Simulation summary

- Cr2AlB2 (Cmmm, no. 65): PBEsol+DMFT largest lasting moment of a d shell in the paramagnet 0.242 μB, largest instantaneous moment of a d shell 1.883 μB, mass enhancement of the quasiparticles 1.292
- Hf2MoIn (Cmmm, no. 65): PBEsol+DMFT largest lasting moment of a d shell in the paramagnet 0.115 μB, largest instantaneous moment of a d shell 1.680 μB, mass enhancement of the quasiparticles 1.045
- Ru2PtIn (I4/mmm, no. 139): PBEsol+DMFT largest lasting moment of a d shell in the paramagnet 0.244 μB, largest instantaneous moment of a d shell 1.590 μB, mass enhancement of the quasiparticles 1.283
- ZrTaRh2 (P4/mmm, no. 123): PBEsol+DMFT largest lasting moment of a d shell in the paramagnet 0.057 μB, largest instantaneous moment of a d shell 1.251 μB, mass enhancement of the quasiparticles 1.062
- SrPbFeTaO6 (F-43m, no. 216): PBEsol+DMFT (remark: not the ground state) largest lasting moment of a d shell in the paramagnet 4.685 μB, largest instantaneous moment of a d shell 4.714 μB
- titanium monosilicide (TiSi) (Cmcm, no. 63): PBEsol+DMFT largest lasting moment of a d shell in the paramagnet 0.063 μB, largest instantaneous moment of a d shell 1.641 μB, mass enhancement of the quasiparticles 1.143
- PtPd2Cd (P4/mmm, no. 123): PBEsol+DMFT largest lasting moment of a d shell in the paramagnet 0.042 μB, largest instantaneous moment of a d shell 0.629 μB, mass enhancement of the quasiparticles 1.036
- V3S5Se (P3m1), on the lattice of Mo3S5Se: PBEsol+DMFT largest lasting moment of a d shell in the paramagnet 0.495 μB, largest instantaneous moment of a d shell 1.829 μB, mass enhancement of the quasiparticles 1.503
- Sr2PtNi3 (R-3m, no. 166): PBEsol+DMFT largest lasting moment of a d shell in the paramagnet 0.139 μB, largest instantaneous moment of a d shell 0.950 μB, mass enhancement of the quasiparticles 1.552
- VW (Fd-3m, no. 227): PBEsol+DMFT largest lasting moment of a d shell in the paramagnet 0.213 μB, largest instantaneous moment of a d shell 1.848 μB, mass enhancement of the quasiparticles 1.203
- TiTaO4 (I4_1md, no. 109): PBEsol+DMFT largest lasting moment of a d shell in the paramagnet 0.906 μB, largest instantaneous moment of a d shell 1.339 μB
- TiSnPtSe6 (Cm): PBEsol+DMFT largest lasting moment of a d shell in the paramagnet 0.056 μB, largest instantaneous moment of a d shell 1.470 μB
- ScRuP (P-62m, no. 189): PBEsol+DMFT largest lasting moment of a d shell in the paramagnet 0.073 μB, largest instantaneous moment of a d shell 1.443 μB, mass enhancement of the quasiparticles 1.084
- MnNi3Ga2 (P-3m1): PBEsol+DMFT largest lasting moment of a d shell in the paramagnet 3.501 μB, largest instantaneous moment of a d shell 3.660 μB
- WPdPt (Cmcm, no. 63), (100)-plane biaxial strain: +1.2%: PBEsol+DMFT largest lasting moment of a d shell in the paramagnet 0.019 μB, largest instantaneous moment of a d shell 0.799 μB, mass enhancement of the quasiparticles 1.014
- Ca2HfNbSb4 (P2/m, no. 10): PBEsol+DMFT largest lasting moment of a d shell in the paramagnet 0.532 μB, largest instantaneous moment of a d shell 1.845 μB, mass enhancement of the quasiparticles 1.290
- C15 HfNi2: PBEsol+DMFT largest lasting moment of a d shell in the paramagnet 0.033 μB, largest instantaneous moment of a d shell 1.050 μB, mass enhancement of the quasiparticles 1.200
- RuAuZnSn (F-43m): PBEsol+DMFT largest lasting moment of a d shell in the paramagnet 0.295 μB, largest instantaneous moment of a d shell 1.427 μB, mass enhancement of the quasiparticles 1.295
- Fe2Rh (Fd-3m, no. 227): PBEsol+DMFT largest lasting moment of a d shell in the paramagnet 1.939 μB, largest instantaneous moment of a d shell 2.454 μB
- ordered VSe0.25S1.75 (R3m, no. 160): PBEsol+DMFT largest lasting moment of a d shell in the paramagnet 0.478 μB, largest instantaneous moment of a d shell 1.843 μB, mass enhancement of the quasiparticles 1.464
- Ti2TaW5 (C2/m, no. 12), (001)-plane biaxial strain: +3%: PBEsol+DMFT largest lasting moment of a d shell in the paramagnet 0.137 μB, largest instantaneous moment of a d shell 1.593 μB, mass enhancement of the quasiparticles 1.063
- LiNbO3-type magnesium titanium trioxide (R3c, no. 161), (10-10)-plane biaxial strain: -1%: PBEsol+DMFT largest lasting moment of a d shell in the paramagnet 0.000 μB, largest instantaneous moment of a d shell 1.171 μB
- Mn3Ge (I4/mmm), +0.5% biaxial strain in the (100) plane: PBEsol+DMFT (remark: not the ground state) largest lasting moment of a d shell in the paramagnet 2.023 μB, largest instantaneous moment of a d shell 2.635 μB
- vacancy-ordered double perovskite Cs2RuBr6: PBEsol+DMFT largest lasting moment of a d shell in the paramagnet 1.771 μB, largest instantaneous moment of a d shell 2.159 μB